Simulation summary

PBE0-D3(BJ) on r2SCAN+rVV10 geometries run on Y₂Si₂O₇ in the amorphous state, one He atom, lowest-energy site in one cell, centered 2.57 Å from the nearest atom of the pristine glass, shortest contact He–O 2.59 Å (remark: not checked against measurements; a learned potential made the glass) finished: incorporation energy E_inc (free-gas reference, negative means bound) = 0.04 eV
rev-vdW-DF2 run on amorphous SiO2 with 4.1 OH per nm², band of the torsion of OH bonded to Si (one mode per cell) at the reacting site before the step O-H* + SiMe3(NC4H8) → O-SiMe2(NC4H8)* + CH4, 1.5 nm² cell (remark: such values missed their lab check in r2SCAN+rVV10; one small patch, and a learned potential made the glass; less sure, as it couples to atoms that were held) finished: harmonic vibrational frequency = 544 cm^-1
BEEF-vdW on rescaled rev-vdW-DF2 geometries run on Pd substituting for one Al atom in the top layer of Al/Co-terminated CoAl(110) (remark: the same calculation in rev-vdW-DF2 missed its lab check on pure metals) finished: energy to replace one aluminum atom with palladium using the elemental solids as reservoirs = 1.42 eV, E_segr from a like site at 4.1 Å depth to this site (negative if exothermic) = -0.77 eV
PW6B95-D3(BJ)//ωB97X-D3(BJ) run on gas-phase protolysis Ru(CH3)Cp(CO)2 + N2H4 → Ru(NH2NH)(CH3)(CO)2 + CpH (remark: the same calculation in ωB97M-V missed its lab check on transition metals' reaction enthalpies) finished: ΔrH(298 K) = 140.8 kJ mol⁻¹